{"formula": "Ti2Ta2Co5Ni", "sg": "P4mm", "case": "+1% uniaxial strain along [001]", "xc": "PBEsol", "magnetic moment [μB per atom]": 0.33}
{"formula": "Mn5O8", "sg": "C2/m", "case": "-3.6% uniaxial strain along [010]", "xc": "PBEsol", "magnetic moment [μB per atom]": 0.08}
{"formula": "Mn5NiO8", "sg": "R-3m", "xc": "PBE", "remark": "not the ground state; doubtful: the run may have ended in a false, metastable or unconverged electronic or spin state", "magnetic moment [μB per atom]": 1.48}
{"formula": "CdMnTi2O6", "sg": "R3", "xc": "PBE+rVV10L+U", "magnetic moment [μB per atom]": 0.50}
{"formula": "CoMnBO4", "sg": "P21/c", "xc": "r2SCAN", "magnetic moment [μB per atom]": 0.00}
{"formula": "V4Co3Ni5Sn4", "sg": "P-43m", "xc": "PBEsol", "remark": "doubtful", "magnetic moment [μB per atom]": 0.03}
{"formula": "CdMnSe2", "sg": "Pm", "xc": "r2SCAN", "magnetic moment [μB per atom]": 0.00}
{"formula": "VPtSe4", "sg": "P2/m", "xc": "PBE+D3(BJ)", "magnetic moment [μB per atom]": 0.21}
{"formula": "VNbS2Se2", "sg": "P3m1", "case": "on the lattice of MoNbS2Se2", "xc": "vdW-DF-cx", "magnetic moment [μB per atom]": 0.14}
{"formula": "NiO", "sg": "Fm-3m", "case": "-0.8% biaxial strain in the (110) plane", "xc": "LDA", "remark": "not the ground state", "magnetic moment [μB per atom]": 0.00}
{"formula": "Fe4Co", "sg": "Fmmm", "xc": "PBEsol", "magnetic moment [μB per atom]": 2.19}
{"formula": "Pb2SbVO6", "sg": "Amm2", "xc": "PBEsol", "magnetic moment [μB per atom]": 0.14}